First-principles data

ordered Zr0.8Ti0.2Zn(110) surface (P4/mmm, no. 123), 9.2 Å film; vdW-DF-cx (remark: doubtful: it includes the strain energy of another functional's geometry); γ_surf: 2.23 J/m^2
CaAs2(010) surface (P21/m, no. 11), 3.8 Å film; WC (remark: doubtful: it includes the strain energy of another functional's geometry); γ_surf: 0.66 J/m^2
PbSnPo2(11-20) surface (R-3m, no. 166), 9.2 Å film; GGA-PBEsol; γ_surf: 0.29 J/m^2
ZrMoSi(100) surface (Pnma, no. 62), 13.9 Å film; PET-OMat-S (machine-learned potential); γ_surf: 2.64 J/m^2
BaAg2InSn (Imm2), (010) surface, 9.6 Å film; PET-MAD-S 1.6 (machine-learned potential); γ_surf: 0.75 J/m^2
Ba6Sr2Pd(111) surface (Fm-3m, no. 225), 7.2 Å film; r²SCAN; γ_surf: 0.27 J/m^2
LuNi (Pnma), (010) surface, 4.0 Å film; GGA-PBEsol; γ_surf: 1.55 J/m^2
Cd2HgS2Te(100) surface (I-4m2, no. 119), 8.6 Å film; r²SCAN; γ_surf: 0.28 J/m^2
LiZrPtGa(110) surface (F-43m, no. 216), 6.7 Å film; HSE (remark: doubtful: it includes the strain energy of another functional's geometry); γ_surf: 1.82 J/m^2
CsCO3 (R-3c), (11-20) surface, 11.9 Å film; MACE-MPA-0 (machine-learned potential); γ_surf: 0.20 J/m^2
YCuSe2(11-20) surface (P3m1, no. 156), 4.0 Å film; PET-OMat-S (machine-learned potential); γ_surf: 0.42 J/m^2
Co2PtNi(100) surface (I4/mmm, no. 139), 7.2 Å film; PET-OMat-S (machine-learned potential); γ_surf: 2.32 J/m^2
Hg2ZnS3 (Cmc21), (100) surface, 18.1 Å film; r²SCAN; γ_surf: 0.24 J/m^2
MoIr2(100) surface (Pnma, no. 62), 9.5 Å film; r2SCAN+SOC (remark: doubtful: it includes the strain energy of another functional's geometry); γ_surf: 3.11 J/m^2
Ru5Co (R32), (10-10) surface, 4.0 Å film; r²SCAN; γ_surf: 3.10 J/m^2
ordered LaP0.8Sb0.2(100) surface (C2/m, no. 12), 12.4 Å film; vdW-DF-cx (remark: doubtful: it includes the strain energy of another functional's geometry); γ_surf: 1.57 J/m^2
PbSn2S3 (P-3m1), (11-20) surface, 4.1 Å film; PET-MAD-S 1.6 (machine-learned potential); γ_surf: 0.13 J/m^2
Mg3Pd3Ga2(010) surface (Cmcm, no. 63), 9.9 Å film; GGA-PBEsol; γ_surf: 1.07 J/m^2
ordered In0.8Al0.2N(010) surface (Cm, no. 8), 6.9 Å film; r²SCAN; γ_surf: 1.60 J/m^2
Ta2NbVN4(11-20) surface (P-6m2, no. 187), 7.2 Å film; SevenNet-0 (machine-learned potential); γ_surf: 1.90 J/m^2
Li2AuSn2(001) surface (I41/amd, no. 141), 9.8 Å film; PET-OMAD-S (machine-learned potential); γ_surf: 0.89 J/m^2
PtBiS(001) surface (P213, no. 198), 9.4 Å film; r²SCAN; γ_surf: 0.44 J/m^2
La2PdGa (P4/mmm), (110) surface, 5.1 Å film; GGA-PBEsol; γ_surf: 0.88 J/m^2
LaBiO4 (C2/c), (001) surface, 10.3 Å film; r2SCAN+D3(BJ)-ATM; γ_surf: 1.17 J/m^2